1. gas-phase bond cleavage in IrOF₃⁻ yielding IrOF₂ + F⁻: ωB97M-V//ωB97X-D3(BJ) (remark: not checked against measurements; a ground state's spin is unsure) fragmentation energy at 0 K 3.70 eV
2. the gas-phase dissociation FeI(CO)2⁺ → FeI(CO) + CO⁺: ωB97M-V//ωB97X-D3(BJ) (remark: not checked against measurements) fragmentation energy at 0 K 7.23 eV
3. the gas-phase dissociation HfEt(NMe2)3⁺ (rearranged) → Hf(NMe2)3⁺ + C2H5: ωB97M-V//ωB97X-D3(BJ) (remark: not checked against measurements) fragmentation energy at 0 K 1.37 eV
4. gas-phase dissociation Sn(tBu)(NMe2)2⁺ → Sn(tBu)(NMe2)⁺ + NMe2: ωB97M-V//ωB97X-D3(BJ) (remark: not checked against measurements) fragmentation energy at 0 K 2.25 eV
5. gas-phase dissociation AlMe3(thf)⁺ → AlMe2(thf)⁺ + CH3, thf: tetrahydrofuran: ωB97M-V//ωB97X-D3(BJ) (remark: not checked against measurements) fragmentation energy at 0 K 0.46 eV
6. gas-phase dissociation Mo(O)Me⁻ → MoMe⁻ + O: ωB97M-V//ωB97X-D3(BJ) (remark: not checked against measurements; a ground state's spin is unsure) fragmentation energy at 0 K 6.48 eV
7. the gas-phase dissociation RuCpCl(CO)2⁺ → RuCl(CO)2 + Cp⁺: ωB97M-V//ωB97X-D3(BJ) (remark: not checked against measurements) fragmentation energy at 0 K 3.89 eV
8. breakup of the free negative ion GeCl₃I⁻ into GeCl₂I⁻ and Cl fragments: ωB97M-V//ωB97X-D3(BJ) (remark: not checked against measurements) fragmentation energy at 0 K 2.09 eV